Calculated properties

CsK(ClO4)2 (space group R-3m) was studied in r2SCAN meta-GGA, where its Vzz(Cs) equals 3.06 ×10²¹ V/m², its EFG asymmetry parameter η at the Cs site equals 0.00, its magnitude of the Cs quadrupole coupling constant equals 0.254 MHz, its highest-frequency Cs NQR line equals 0.054 MHz, its Vzz(K) equals -1.64 ×10²¹ V/m² and its EFG asymmetry parameter η at the K site equals 0.00.
Within r2SCAN meta-GGA, intermetallic La₂Rh₄Ga₃ (space group #64) is found to have a Vzz(La) of 7.04 ×10²¹ V/m², an EFG asymmetry parameter η at the La site of 0.06, a magnitude of the La quadrupole coupling constant of 35.1 MHz and a highest-frequency La NQR line of 7.51 MHz.
La₂Fe₂Si₂B (space group #12) was studied in r2SCAN meta-GGA, where its Vzz(Si) equals 4.20 ×10²¹ V/m², its EFG asymmetry parameter η at the Si site equals 0.76, its Vzz(B) equals -1.64 ×10²¹ V/m², its EFG asymmetry parameter η at the B site equals 0.07, its magnitude of the B quadrupole coupling constant equals 1.61 MHz and its highest-frequency B NQR line equals 0.806 MHz.
Within r2SCAN+rVV10, barium lead sulfide (Ba₄PbS₅) (space group #79) is found to have a Vzz(Ba) of -2.08 ×10²¹ V/m², an EFG asymmetry parameter η at the Ba site of 0.44, a magnitude of the Ba quadrupole coupling constant of 11.9 MHz, a highest-frequency Ba NQR line of 6.14 MHz, a Vzz(Pb) of -18.6 ×10²¹ V/m² and an EFG asymmetry parameter η at the Pb site of 0.00.